Compound; System; Theory; Remark; Result
the bcc Mo(110) / D513 Cu2Al3(11-20) junction; listed from the bottom up, matched at 11:2 surface cells, strained by up to 2.3%, each crystal's close-packed rows turned from the last one's by 9°; r2SCAN; "this method missed its lab check; an idealized interface; a lower structure may exist"; W_ad of the Mo/Cu₂Al₃ interface with Mo below 3.38 J m⁻²
dissociative electron attachment to gas-phase CFI₂ yielding CI₂⁻ + F; -; B2GP-PLYP-D3(BJ)//ωB97X-D3(BJ); not checked against measurements; thermodynamic threshold (T = 0 K) 2.08 eV
carbon–iodine neutral-atom pair in isolation; lowest state found, referenced to the free atoms; scalar-relativistic ωB97M-V; not checked against measurements; "interatomic potential at 1.1 Å 41.54 eV; interatomic potential at 1.2 Å 25.11 eV; interatomic potential at 1.3 Å 14.30 eV; interatomic potential at 1.4 Å 7.332 eV; interatomic potential at 1.5 Å 2.938 eV; interatomic potential at 1.6 Å 0.234 eV"
beta-gallium sesquioxide; Oᵢ center, charge -1, spin 1/2, about Ci symmetry, nucleus: Ga with 5 O at 1.86 to 2.00 Å, 2.0 Å from the atom with the most spin, mean of 2 alike; HSE06; this charge is never the stable one; "⁶⁹Ga quadrupole coupling constant -18.4 MHz; η_EFG 0.71; net spin within the atom's Voronoi cell -0.009 electrons; s-projected spin magnetization within the atom's PAW sphere -0.005 electrons; integrated p spin density inside the atomic PAW sphere -0.007 electrons"
organosilicate glass (SiCOH) with 25% of its bridges as Si-CH₂-Si (Si₃₂C₁₆O₄₈H₃₂ model); reaction Si-O + H2O → Si-OH + H-O of one molecule with one Si-O bond, selected typical bond: 1.63 Å, target Si coordination: 2 O and 2 C, leaving O coordination: 2 Si, bond angle at that O: 145°, reported for the transition state; r²SCAN+rVV10; the glass is a bond-switching model; "interatomic distance from the attacked Si center to the leaving-group O 2.13 Å; d(Si–O) between the attacked atom and the O from the molecule 1.77 Å; r(O_mol···H_transferred) 1.69 Å; distance of the transferred hydrogen atom from the leaving oxygen atom 1.00 Å"
SiOCH, modeled as methylated amorphous SiO₂ with 2.8 Si-CH₃ and 1.4 OH per nm²; "reaction [C4H12NSi]* + CoCp(CO)2 → [C4H12NSi]Co(C5H5)(CO)* + CO (CoCp(CO)2 = dicarbonyl(cyclopentadienyl)cobalt) at a full inhibitor layer of bis(dimethylamino)dimethylsilane (bound by SiMe2(NMe2)2 + H* → SiC4H12N* + C2H7N; 0.7 per nm²), 1.45 nm² surface unit cell"; r²SCAN+rVV10; "one patch of a glass that a learned potential made; the slab may have a lower form"; "Co–N distance of the forming or breaking bond in the activated complex 2.13 Å; Co–C distance of the forming or breaking bond in the activated complex 2.30 Å"
free-standing ZrO₂ slab (parent phase: monoclinic P21/c, orientation: (011), cation layers: 10); bare surfaces; r²SCAN+rVV10; not checked against measurements; "ECoN in cation layer 1 from the surface (mean of both sides) 5.2; ECoN in cation layer 2 from the surface (mean of both sides) 6.4; ECoN in cation layer 3 from the surface (mean of both sides) 6.8; ECoN in cation layer 4 from the surface (mean of both sides) 6.7; ECoN in cation layer 5 from the surface (mean of both sides) 6.8"
bare (110)-oriented molybdenum surface; "Mo atom (in Cl4Mo; bonded to 4 Cl, and to 3 Mo of the surface) of the adsorbed product of the step MoCl5 → MoCl4* + Cl*, surface coverage 0.89 nm⁻²"; r²SCAN ΔSCF on r²SCAN+rVV10 geometries; "not checked against measurements; the product may have lower forms; less sure for a transition metal in a compound"; "Mo 3d5/2 core-level shift vs. Mo bonded to 6 C in gaseous molybdenum hexacarbonyl (adsorbate-free surface work function added) -2.41 eV; initial-state part of the Mo 3d5/2 shift (relative to Mo bonded to 6 C in gaseous hexacarbonylmolybdenum, after adding the adsorbate-free surface's work function) 0.68 eV; final-state (screening) part of the Mo 3d5/2 shift (relative to Mo bonded to 6 C in gaseous hexacarbonylmolybdenum, after adding the adsorbate-free surface's work function) -3.09 eV"
the second transition state in the aqueous cleavage of the Ga-O bond of Ga(OH)F(H2O)-OGa(OH)2(H2O) (a cluster model of Ga2O3) by HF with H3O⁺; "3 further explicit waters, etchant at 1 mol/L, its parts already together, a path on which the metal first binds the new group; at this point: Ga-O breaks and H transfer"; ωB97M-V/SMD//B3LYP-D4; -; "Wiberg bond index (WBI) for the Ga-O bond to the departing group 0.18; IAO partial charge of the central Ga 1.41 e; intrinsic atomic orbital (IAO) charge of the departing oxygen -0.70 e"
gas-phase electron-impact dissociative ionization e + RhF₃ → RhF₂⁺ + F + 2e; -; B2GP-PLYP-D3(BJ)//ωB97X-D3(BJ); not checked against measurements; thermodynamic threshold (T = 0 K) 13.23 eV
gas-phase dissociation SeH(vinyl) → Se(vinyl) + H; -; r²SCAN-D4//ωB97X-D3(BJ); not checked against measurements; bond dissociation energy D_0 3.02 eV
polar orthorhombic (Pca21) ZrO₂ with Ba on 3.12% of the cation sites and compensating vacancies on 1.56% of the O sites; (001) film with ε_xx = ε_yy = -3% in the film plane, one quasirandom Zr₃₁BaO₆₃ supercell, monodomain, index 1 for the long axis, index 3 for the polarization direction relative to fluorite; r2SCAN; not checked against measurements; "elastic modulus C11 433 GPa; elastic modulus C22 349 GPa; elastic modulus C33 387 GPa; elastic modulus C23 144 GPa; elastic modulus C13 133 GPa; elastic modulus C12 194 GPa"
Pt(111) with a terrace Br coverage of 0.9 nm⁻²; etch step *PtBr + *Br → PtBr2(g) (the Pt is an adatom, and takes Br from the terrace), surface unit cell of 1.07 nm²; transition-state theory on RPBE//r²SCAN+rVV10; "not checked against measurements; a higher saddle may lie on the way; its electronic state is in doubt; the products lie above the transition state"; "log10 of the barrier-crossing rate constant in s⁻¹ at 25 °C 10.7; log10 of the barrier-crossing rate constant in s⁻¹ at 250 °C 11.6; log10 of the barrier-crossing rate constant in s⁻¹ at 600 °C 12.0"
second intermediate in the aqueous cleavage of the Si-O bond of Si(OH)F2-OSiH3 (a cluster model of SiO2) by HF2⁻ with NH4⁺; "3 further explicit waters, etchant at 1 mol/L, its parts already together, associative path; at this point: adduct"; B3LYP-D4/C-PCM; -; Si(central)–O(leaving) bond length 1.735 Å
amorphous In-Zn mixed oxide with a molar In-to-Zn ratio of 1:1; "Zn atom (bonded to 4 O; 2.89 Å from the defect) at interstitial H (charge +1; as a hydroxyl; nearest metals In at 2.5 Å, In at 2.7 Å, In at 2.7 Å, Zn at 2.8 Å and Zn at 2.9 Å)"; HSE06 on r²SCAN geometries; "such values missed their lab check; a learned potential made the glass; includes a lasting rearrangement of the glass"; electric quadrupole interaction constant C_Q(⁶⁷Zn) -9.7 MHz
argon–niobium neutral-atom pair in isolation; lowest state found, referenced to the free atoms; scalar-relativistic PBE0; not checked against measurements; "interatomic potential at 0.6 Å 784.7 eV; interatomic potential at 0.7 Å 487.1 eV; interatomic potential at 0.8 Å 309.8 eV; interatomic potential at 0.9 Å 197.3 eV; interatomic potential at 1 Å 127.8 eV; interatomic potential at 1.1 Å 85.34 eV"